Computed values

Crystal, Space group, System, Method, Result
intermetallic CaMg4Zr, No. 187, -, DFT (PBEsol), "near-Fermi-level density of states (DOS, window half-width ≈ 0.4 eV) 0.987 states/eV per atom"
MgCo6Ge6, P6/mmm, +3% biaxial strain in the (0001) plane, DFT (PBEsol), "near-Fermi-level density of states (DOS, window half-width ≈ 0.4 eV) 0.576 states/eV per atom; mean in-plane stress (negative in compression) 9.565 GPa"
Ge3Si8C, Cm, -, SCAN, "near-Fermi-level density of states (DOS, window half-width ≈ 0.4 eV) 0.054 states/eV per atom"
ordered WTiS1.5Se2.5, No. 156, -, DFT (LDA), "near-Fermi-level density of states (DOS, window half-width ≈ 0.4 eV) 0.294 states/eV per atom"